PbFe3(PO4)(SO4)(OH)6 in R3m by r2SCAN+U and HSE06 (remark: signs depend on the cell's orientation) => d15 coefficient -6.8 pC/N, d22 coefficient 2.8 pC/N, d31 coefficient 0.9 pC/N, d33 coefficient -4.1 pC/N
SnO in Pmn21 by r2SCAN+rVV10 and r2SCAN (remark: signs depend on the cell's orientation) => d15 coefficient -2.2 pC/N, d24 coefficient 14.2 pC/N, d31 coefficient 6.3 pC/N, d32 coefficient 27.6 pC/N, d33 coefficient -65.6 pC/N
CaMn2(P2O7)2 in P1 by r2SCAN+U and HSE06 (remark: signs depend on the cell's orientation) => d21 coefficient -0.8 pC/N, d22 coefficient -1.2 pC/N, d23 coefficient -8.3 pC/N, d24 coefficient -12.8 pC/N, d25 coefficient 14.3 pC/N, d26 coefficient 10.2 pC/N
ordered CdSiAs0.5P1.5 in C2 by r2SCAN (remark: signs depend on the cell's orientation) => d14 coefficient -1.6 pC/N, d16 coefficient -0.8 pC/N, d21 coefficient -1.6 pC/N, d22 coefficient 0.1 pC/N, d23 coefficient 1.5 pC/N, d25 coefficient 1.0 pC/N
Ti2V2O7 in P1 by r2SCAN+U and HSE06 (remark: signs depend on the cell's orientation) => d11 coefficient 1.0 pC/N, d12 coefficient -0.4 pC/N, d13 coefficient 0.4 pC/N, d14 coefficient 3.1 pC/N, d15 coefficient -2.8 pC/N, d16 coefficient -0.3 pC/N
Li2AgSb in F-43m by r2SCAN (remark: signs depend on the cell's orientation) => d14 coefficient 0.8 pC/N
gallium metaphosphate (GaP3O9) in Cc by r2SCAN (remark: signs depend on the cell's orientation) => d31 coefficient 0.4 pC/N, d32 coefficient -0.8 pC/N, d33 coefficient 1.2 pC/N, d35 coefficient 1.6 pC/N
ullmannite-type BiIrSe by r2SCAN (remark: signs depend on the cell's orientation) => d14 coefficient -1.4 pC/N
La3ZnAlS7 in P6_3 by r2SCAN (remark: signs depend on the cell's orientation) => d14 coefficient -0.1 pC/N, d15 coefficient 4.2 pC/N, d31 coefficient 15.5 pC/N, d33 coefficient -42.9 pC/N
CuCrV4O12 in C2 by r2SCAN+U and HSE06 (remark: signs depend on the cell's orientation) => d14 coefficient -2.1 pC/N, d16 coefficient -0.3 pC/N, d21 coefficient -2.7 pC/N, d22 coefficient 2.6 pC/N, d23 coefficient 0.4 pC/N, d25 coefficient -1.2 pC/N
ordered Sr0.5Ca0.5Te0.5Se0.5 in R3m by r2SCAN+rVV10 and r2SCAN (remark: signs depend on the cell's orientation) => d15 coefficient 1.0 pC/N, d22 coefficient -0.9 pC/N, d31 coefficient 0.6 pC/N, d33 coefficient -0.5 pC/N
vanadyl molybdate (VMoO5) in Cm by r2SCAN+U+rVV10 and HSE06 (remark: signs depend on the cell's orientation) => d31 coefficient 3.7 pC/N, d32 coefficient 2.0 pC/N, d33 coefficient -10.2 pC/N, d35 coefficient -1.5 pC/N
Au2O(SeO3)2 in Pba2 by r2SCAN+rVV10 and r2SCAN (remark: signs depend on the cell's orientation) => d15 coefficient -18.0 pC/N, d24 coefficient -18.2 pC/N, d31 coefficient 0.4 pC/N, d32 coefficient 2.6 pC/N, d33 coefficient -11.2 pC/N
Y4AgBiS8 in R3m by r2SCAN+rVV10 and r2SCAN (remark: signs depend on the cell's orientation) => d15 coefficient 4.3 pC/N, d22 coefficient 1.4 pC/N, d31 coefficient -0.7 pC/N, d33 coefficient 4.4 pC/N
HfNiGe in F-43m by r2SCAN (remark: signs depend on the cell's orientation) => d14 coefficient 5.5 pC/N
Ga5As3Se3 in Pmm2 by r2SCAN+rVV10 and r2SCAN (remark: signs depend on the cell's orientation) => d15 coefficient -5.3 pC/N, d24 coefficient -3.5 pC/N, d31 coefficient -1.3 pC/N, d32 coefficient 0.1 pC/N, d33 coefficient 0.0 pC/N
MgGaVO4 in P4122 by r2SCAN+U and HSE06 (remark: signs depend on the cell's orientation) => d14 coefficient 0.1 pC/N
YP3O9 in Cc by r2SCAN (remark: signs depend on the cell's orientation) => d11 coefficient -0.7 pC/N, d12 coefficient -2.2 pC/N, d13 coefficient -1.3 pC/N, d15 coefficient -1.5 pC/N, d24 coefficient 4.7 pC/N, d26 coefficient 1.1 pC/N
ordered Cd0.2Zn0.8Se0.8S0.2 in Imm2 by r2SCAN (remark: signs depend on the cell's orientation) => d15 coefficient -2.0 pC/N, d24 coefficient 2.3 pC/N, d31 coefficient -0.8 pC/N, d32 coefficient 1.0 pC/N, d33 coefficient -0.2 pC/N
lithium sodalite (Li4Al3Si3O12Cl) by r2SCAN (remark: signs depend on the cell's orientation) => d14 coefficient 4.5 pC/N